| crystal | symmetry | functional | formation energy per atom [eV atom⁻¹] |
|---|---|---|---|
| PdCoSm2O6 | P21/c | r2SCAN+U | -2.44 |
| Ga2Sr2Ge | C2/m | DFT-r2SCAN | -0.59 |
| ScCuAuAl | F-43m | DFT-r2SCAN | -0.58 |
| CsRbCuBr4 | P21 | r2SCAN+U+rVV10 | -1.36 |
| V2NiO6 | P-31m | r2SCAN+U | -2.02 |
| Au4Ta3 | I4/mmm | DFT-r2SCAN | -0.06 |
| AlBi2S4Br | C2/m | r2SCAN+rVV10 | -0.76 |
| AlZn5Cu4 | C2/m | DFT-r2SCAN | -0.08 |
| PtAgF5 | C2/c | DFT-r2SCAN | -1.42 |
| FeAuSb4 | P2/m | DFT-r2SCAN | 0.01 |
| AuFrSe2 | P4/mbm | r2SCAN+rVV10 | -0.67 |
| In3Zn2Ca3 | Cmcm | DFT-r2SCAN | -0.47 |
| Pd5Zn2In | Pbam | DFT-r2SCAN | -0.52 |
| ZnF2·4H2O | Pca21 | r2SCAN+rVV10 | -1.39 |
| Au2PdHf | Pmmn | DFT-r2SCAN | -0.65 |
| In5Sb | Cmmm | DFT-r2SCAN | 0.00 |